MgSnS2 [P4/mmm] by PBE => volume 21.8 Å³ per atom
CuGaPCl [R3m], +3% uniaxial strain along [0001] by PBE => volume 21.4 Å³ per atom
In3As2Sb [P3m1] by r2SCAN => volume 30.7 Å³ per atom
tausonite (STO), -3% uniaxial strain along [001] by PBEsol => energy relative to the unstrained cell 11.43 meV/atom, uniaxial stress, positive in tension -10.52 GPa
Y2CdSe4 [P3m1] by PBEsol => lattice constant a 4.669 Å, lattice constant c 12.13 Å, density 4.397 g/cm³, mean distance to the nearest neighbour 2.637 Å, shortest distance from Se to its first shell of neighbours 2.485 Å, longest distance from Se to its first shell of neighbours 2.891 Å
Li2Al2SiGe3O12 [P1], -1.6% uniaxial strain along [100] by PBE => lattice constant a 5.349 Å, lattice constant b 6.552 Å, lattice constant c 6.611 Å, density 3.917 g/cm³, mean distance to the nearest neighbour 1.764 Å, shortest distance from Ge to its first shell of neighbours 1.713 Å
Ti4Y2O9 [R3] by MACE-MPA-0 (machine-learned potential) (remark: without LO-TO splitting) => highest zone-center phonon frequency 466 cm⁻¹
Li2InSn [Fm-3m], at 6 GPa by LDA => volume 16.5 Å³ per atom
InGaP2 [P3m1], -3% uniaxial strain along [1-100] by PBE => mean transverse strain 0.754 %
W4SeS7 [Cm], -3.6% biaxial strain in the (100) plane, other dimensions held by GFN1-xTB (tight binding) (remark: doubtful) => hole mass (harmonic mean over directions) 2.588 m_e
yttrium fluoride [Fm-3m] by r2SCAN => density 5.751 g/cm³, mean distance to the nearest neighbour 2.392 Å, lattice constant a 5.523 Å, mean distance from the Y site to its 8 nearest neighbours 2.392 Å [measured: YF3 (Pnma): density 5.069 g/cm³]
SrLaCuO4 [Cmmm], -2.4% biaxial strain in the (001) plane by PET-OMAD-S (machine-learned potential) => volume 12.8 Å³ per atom
AuGaSn2O6 [R3] by PBEsol => volume 12.0 Å³ per atom
Ti6AlBSb [P-6] by PBEsol => density of states within about 0.2 eV of the Fermi level 0.643 states/eV per atom
Cr2NF [R-3m] by MACE-MPA-0 (machine-learned potential) => volume 14.7 Å³ per atom
Zn3AsSb [Pm-3m] by vdW-DF-C09 => formation energy 0.51 eV per atom
Na2Bi2O3Se [Imm2] by PBE+D3(BJ) (remark: doubtful) => mean electron effective mass 0.58 electron masses
NbSnS4, 2D slab by PBE => density of states within about 0.2 eV of the Fermi level 0.478 states/eV per atom
Hf2ZrC3 [Cmcm], -0.8% biaxial strain in the (001) plane by LDA => density of states within about 0.4 eV of the Fermi level 0.144 states/eV per atom
VMoS2Se2, 2D slab by PBE => density of states within about 0.2 eV of the Fermi level 0.582 states/eV per atom
CsLiClBr [R3m], at 1 GPa by PET-OMat-S+D3(BJ) (machine-learned potential) => volume 27.6 Å³ per atom
LiAgH2 [Pmn21] by HSE06@PBE => theoretical smallest direct gap 2.925 eV
TiFeO3 [Cmcm] by PBE => density of states within about 0.2 eV of the Fermi level 0.387 states/eV per atom, spin polarisation near the Fermi level -99.46 %, largest spin moment on one atom 3.606 μB [measured: TiFeO3 (R-3): ordered moment 4 μB (for Fe, approximate, neutron diffraction)]
InAlCO [P63mc] by MACE-MPA-0 (machine-learned potential) => bulk modulus 162 GPa